First-principles data

trigonal Mo1 O2 Sn1 in P3m1, No. 156 by HSE03 => calculated E_gap 0.00 eV
hexagonal Mo1 Ni3 in P6_3/mmc, No. 194 by MACE-MPA-0 (machine-learned potential) => frequency of the lowest Γ-point optical mode (negative values denote imaginary frequencies) 95.42 cm⁻¹
monoclinic Co6 Fe1 Mn5 in C2/m, No. 12 by MACE-MPA-0 (machine-learned potential) => volume per atom 11.0 Å³/atom
monoclinic Ag6 Cs1 Rb1 Te4 in C2/m, No. 12, under uniaxial strain of -1.6% in the [001] direction by DFT-r2SCAN => volume per atom 37.9 Å³/atom
orthorhombic As3 Ga5 P1 Sb1 in Imm2, No. 44 by MS-PBEl => ΔEf -0.29 eV atom⁻¹
orthorhombic Al8 C1 N4 S2 Si1 in Amm2, No. 38, under uniaxial strain of -1.5% in the [100] direction by DFT-r2SCAN => unit-cell edge length a 6.727 angstrom, lattice parameter b 6.760 angstrom, lattice parameter c 9.621 angstrom, ρ 2.855 g/cc, average nearest-neighbor distance 2.006 angstrom, shortest Si–X distance (X in the first shell) 2.265 angstrom
triclinic C18H10S4 in P-1, No. 2, at 2 gigapascals by r2SCAN+D3(BJ) (remark: doubtful) => reciprocal of the direction-averaged inverse hole effective mass 1.058 m0
VClBr3 in Pmn21, at 1 GPa by DFT (LDA) => net magnetic moment μ 0.20 μB per atom
trigonal Mn8 Re1 W3 in P3m1, No. 156 by DFT-r2SCAN => ρ 13.54 g/cc, average nearest-neighbor distance 2.427 angstrom, unit-cell edge length a 4.661 angstrom, lattice parameter c 7.671 angstrom, Re-site bond length averaged over the 16 nearest neighbours 2.762 angstrom
tetragonal Fe1 In1 Pt6 in P4/mmm, No. 123 by DFT (LDA) => net magnetic moment μ 0.54 μB per atom
triclinic C7H5NO5 in P-1, No. 2, (100) biaxial strain, ε∥ = +1.6%, ε⊥ = 0 by r2SCAN+rVV10 (remark: doubtful) => electron effective mass 3.64 m0
tetragonal Cd3 Hg2 S3 Te2 in I-4m2, No. 119 by PBEsol+D3 => volume per atom 28.1 Å³/atom
triclinic C16H4Cl4N4 in P-1, No. 2, (010) biaxial strain, ε∥ = +1%, ε⊥ = 0 by r2SCAN+D3(BJ)-ATM => strain energy per atom 0.187 meV atom⁻¹, average in-plane normal stress (+ tensile, − compressive) 0.227 GPa
rhombohedral Al2 Ge1 Mn1 O6 in R3, No. 146 by rigid-ion Morse (force field) (remark: without LO-TO splitting) => maximum zone-center phonon frequency (no LO-TO splitting) 874 cm⁻¹
rhombohedral Hf1 O6 Ta1 V2 in R3, No. 146, at 20 gigapascals by DFT-PBEsol => volume per atom 10.0 Å³/atom
Na2CaMnP2O8 in P-3m1 by DFT-PBEsol => maximum local spin moment 4.469 Bohr magnetons
monoclinic Ag2 Hg1 Se2 Si1 Te2 in Pm, No. 6 by MS0 (remark: doubtful: the gap is so narrow that the bands may be crossed or inverted) => calculated E_gap 0.05 eV
InF3 in Pm-3m, on the lattice of ScF3 by PBE0 => calculated E_gap 7.34 eV; vs measured: unstrained InF3 (R-3c): band gap 8.2 eV
monoclinic Ga1 I4 In2 Rb1 in P2/m, No. 10 by DFT-PBEsol => ρ 4.605 g/cc, average nearest-neighbor distance 3.382 angstrom, unit-cell edge length a 8.374 angstrom, lattice parameter b 4.830 angstrom, lattice parameter c 8.428 angstrom, conventional unit-cell parameter β 109.3 degrees
orthorhombic Au2 Cu3 Pd3 in Cmmm, No. 65, -1% (001) biaxial strain by MVS => calculated E_gap 0.00 eV
RbMgAgTe2 in I-4m2 by TM => ΔEf -0.77 eV atom⁻¹
orthorhombic Cr4 V1 W1 in Pmma, No. 51 by DFT-PBEsol => volume per atom 12.4 Å³/atom
tetragonal Fr1 Rb2 Sb1 Te4 in I-42m, No. 121 by DFT-HSE06 => calculated min. direct gap 1.597 eV, reciprocal of the direction-averaged inverse hole effective mass 1.203 m0
cubic Ag1 Fe4 Hf1 in F-43m, No. 216 by DFT-r2SCAN => electronic density of states near the Fermi level (within about 0.2 eV) 0.433 states/eV per atom, spin polarisation of the electronic states near the Fermi level -21.42 %, G_VRH 83.67 GPa, E_VRH 212.2 GPa, elastic stiffness coefficient c11 236.7 GPa, elastic stiffness coefficient c12 110.0 GPa